At the r2SCAN+rVV10//rev-vdW-DF2 level, Ti(N(CH3)2)3 adsorbed on N/Ti-terminated TiN(100) (remark: the same calculation in rev-vdW-DF2 missed its lab check) shows a formation energy referenced to solid Ti and gas-phase CH4, NH3 and H2 of 2.58 eV.
According to DFT-HSE06, a-In-Ga-Zn-O (In:Ga:Zn = 1:2:1) containing an F_i defect (site where it relaxes to a fluoride ion in the -1 charge state, d(F–In) = 2.12 Å, d(F–Zn) = 2.14, 2.31 Å, E_F = E_C, μ_F = ½E(F2)) (remark: a learned potential made the glass; not checked against measurements; one site in one model) has a defect formation energy E^f[X^q] for q = -1 of -3.24 eV.
According to RPBE//rev-vdW-DF2, atomic Si adsorbed on Si-terminated tetragonal MoSi2(112) precovered with 7.3 Si per nm² (surface cell area 1.24 nm²) (remark: the same calculation in rev-vdW-DF2 missed its lab check on clean surfaces; the surface itself rearranges; the layer rearranges into a lower form than its reference; the search may have missed a lower arrangement of the layer) has a formation energy (reference species: SiH4(g), H2(g)) of 0.57 eV and a change in adsorption energy relative to the clean surface (positive = weaker binding) of 0.55 eV.
At the DFT-r2SCAN level, Cl occupying the oxygen site in a-InGaZnO4 cooled from the melt at 3 K/ps (O site coordinated by two Zn (2.02, 2.10 Å) and two In (2.07, 2.12 Å) in the pristine host, Fermi level at CBM, relative to ½Cl2 and ½O2) (remark: a learned potential made the glass; not checked against measurements; one site in one model; includes a lasting rearrangement of the glass) shows a defect formation energy E^f[X^q] for q = +1 of 1.42 eV.
According to DFT-r2SCAN, the N-for-O substitution in amorphous Ga-Zn oxide with 1 Ga to every 1 Zn (in place of an O atom that had three Ga neighbors at 1.88, 1.88 and 1.97 Å, Fermi level at the bottom of the conduction band, with 1/2 N2 and 1/2 O2 as references) (remark: a learned potential made the glass; not checked against measurements, and a related check on crystals missed; one site in one model) has a defect formation energy E^f[X^q] for q = +1 of 5.90 eV and a defect formation energy E^f[X^q] for q = -1 of 3.27 eV.
At the HSE06 (relaxed in HSE06) level, the Cl-for-O substitution in amorphous In-Ga oxide with 1 In to every 5 Ga (in place of an O atom that had three Ga neighbors at 1.84, 1.84 and 1.92 Å, Fermi level at the bottom of the conduction band, with 1/2 Cl2 and 1/2 O2 as references) (remark: a learned potential made the glass; not checked against measurements; one site in one model; includes a lasting rearrangement of the glass) shows a defect formation energy E^f[X^q] for q = +1 of 2.93 eV and a defect formation energy E^f[X^q] for q = -1 of 2.75 eV.
At the DD-PBE0 level, one absorbed water molecule (undissociated or split into a hydroxyl pair) in an amorphous oxide with cation ratio In:Ga:Zn = 2:1:3 (at a site beside a void where it rests at charge 0 as two hydroxyls, with O bonded to Zn at 2.08 Å, In at 2.20 Å, In at 2.30 Å, and O bonded to Zn at 2.00 Å, Zn at 2.01 Å, Zn at 2.31 Å, Fermi level at the conduction band minimum, against water vapour) (remark: a learned potential made the glass; not checked against measurements, and a related check on crystals missed; without dispersion; one site in one model; includes a lasting rearrangement of the glass) shows a defect formation energy E^f[X^q] for q = 0 of -0.92 eV.
According to optB88-vdW//rev-vdW-DF2, CH2C(CH)CH2_ads on ruthenium (10-11) (remark: the same calculation in rev-vdW-DF2 missed its lab check) has a formation energy (reference species: CH4(g), H2(g)) of 2.68 eV.
At the DFT-r2SCAN level, N on O's site in amorphous In-Zn oxide (In:Zn = 1:3) (at an O site originally bonded to In at 2.08 Å, In at 2.11 Å, Zn at 2.15 Å, In at 2.35 Å, Fermi level at the conduction band minimum, against ½N2 and ½O2) (remark: a learned potential made the glass; not checked against measurements, and a related check on crystals missed; one site in one model) shows a defect formation energy E^f[X^q] for q = +1 of 3.68 eV and a defect formation energy E^f[X^q] for q = -1 of 4.32 eV.
At the DFT-HSE06 level, the N-for-O substitution in amorphous Ga-Zn oxide with 1 Ga to every 5 Zn (fourfold O site in the pristine host with Ga at 1.87 Å and Zn at 2.02, 2.03 and 2.12 Å, E_F = E_C, ½N2 and ½O2 as references) (remark: a learned potential made the glass; not checked against measurements, and a related check on crystals missed; one site in one model) shows a defect formation energy E^f[X^q] for q = +1 of 6.09 eV and a defect formation energy E^f[X^q] for q = -1 of 3.70 eV.
At the RPBE//rev-vdW-DF2 level, CF3C(O)2CHC(CF3)O_ads on rhodium (211) (remark: the same calculation in rev-vdW-DF2 missed its lab check) shows an E_form using H2O, CH4, HF and H2 gases as references of 13.04 eV.
According to r2SCAN+rVV10//rev-vdW-DF2, CHCHNH2 adsorbed on the Al/Ni termination of NiAl(110) (remark: the same calculation in rev-vdW-DF2 missed its lab check) has a formation energy (gas-phase references: CH4, NH3, H2) of 2.41 eV.
At the RPBE//rev-vdW-DF2 level, BBB_ads on molybdenum (110) (remark: the same calculation in rev-vdW-DF2 missed its lab check) shows a formation energy (reference species: BH3(g), H2(g)) of -3.25 eV.
At the HISS level, an interstitial O2 molecule in amorphous In-Ga-Zn oxide (In:Ga:Zn = 2:3:1) (at a site beside a void where it rests at charge 0 as a triplet O2 molecule, with O bonded to no metal, and O bonded to no metal, Fermi level at the conduction band minimum, against O2 gas) (remark: a learned potential made the glass; not checked against measurements, and a related check on crystals missed; without dispersion; one site in one model) shows a defect formation energy E^f[X^q] for q = 0 of 0.12 eV, a defect formation energy E^f[X^q] for q = -1 of -0.90 eV and a defect formation energy E^f[X^q] for q = -2 of -1.71 eV.
According to r2SCAN+rVV10//rev-vdW-DF2, the SiOCH(CH2N(CH3)2)(CH3) surface species on copper (111) (remark: the same calculation in rev-vdW-DF2 missed its lab check) has a formation energy w.r.t. CH4(g), NH3(g), H2O(g), SiH4(g) and H2(g) of 3.48 eV.
At the rev-vdW-DF2 level, SiIOC(CH3)(CHC(CH3)(O))/PtSi(011) (Si-terminated, cell axes b < a < c) (remark: this method missed its lab check) shows a formation energy w.r.t. CH4(g), H2O(g), SiH4(g), HI(g) and H2(g) of 1.44 eV.
According to r2SCAN+rVV10//rev-vdW-DF2, cyclo-CH2CH2CHCHCH_ads at the Al/Sc-terminated Al3Sc(111) surface (remark: the same calculation in rev-vdW-DF2 missed its lab check) has a formation energy (reference species: CH4(g), H2(g)) of 5.18 eV.
According to optB88-vdW//rev-vdW-DF2, SiHCH3 adsorbed on Ni-terminated δ-Ni2Si(100) (axes b < a < c) (remark: the same calculation in rev-vdW-DF2 missed its lab check) has a formation energy (gas-phase references: CH4, SiH4, H2) of -0.92 eV.
According to rev-vdW-DF2, CH3NCH on Si-terminated CoSi2(111) with 13.5 preadsorbed Si atoms per nm² (surface cell area 1.12 nm²) (remark: this method missed its lab check on clean surfaces; the surface itself rearranges) has a formation energy (gas-phase references: CH4, NH3, H2) of 1.83 eV and a change in adsorption energy relative to the clean surface (positive = weaker binding) of -0.06 eV.
According to optB88-vdW//rev-vdW-DF2, the Al(N(CH3)2)Cl surface species on Al3Ta(110) cut so that Al forms the outermost layer (remark: the same calculation in rev-vdW-DF2 missed its lab check) has a formation energy with Al(s), CH4(g), NH3(g), HCl(g) and H2(g) as reference species of -1.36 eV.
At the DD-PBE0 level, O interstitial in amorphous In-Zn-O (In:Zn = 1:1) (site forming a peroxide in charge state 0, one O bonded to Zn (1.96 Å) and In (2.13 Å), the other to Zn (1.92 Å) and In (2.35 Å), Fermi level at the CBM, relative to ½O2) (remark: a learned potential made the glass; not checked against measurements, and a related check on crystals missed; a single hole may be bound too weakly; one site in one model; a lower form of another sort isn't counted) shows a defect formation energy E^f[X^q] for q = -1 of 0.19 eV.
At the RPBE//rev-vdW-DF2 level, (CH3)3CNH adsorbed on Si-terminated tetragonal WSi2(112) (remark: the same calculation in rev-vdW-DF2 missed its lab check) shows a formation energy (gas-phase references: CH4, NH3, H2) of 2.79 eV.
At the DD-PBE0 level, N_O in amorphous In-Ga-Zn-O (In:Ga:Zn = 3:1:2) (in place of an O atom that had three In neighbors at 2.07, 2.13 and 2.15 Å, Fermi level at the bottom of the conduction band, with 1/2 N2 and 1/2 O2 as references) (remark: a learned potential made the glass; not checked against measurements, and a related check on crystals missed; a single hole may be bound too weakly; one site in one model) shows a defect formation energy E^f[X^q] for q = 0 of 4.59 eV.
At the DFT-HSE06 level, an O vacancy filled by one H in amorphous In-Ga-Zn oxide, In:Ga:Zn atomic ratio 4:1:1 (averaged over sites, Fermi level at E_C, chemical potentials from ½O2 and ½H2) (remark: a learned potential made the glass; not checked against measurements; some of its traps are shallow in r2SCAN, and may ionise in a larger cell) shows a defect formation energy E^f[X^q] for q = -1 of 4.89 eV.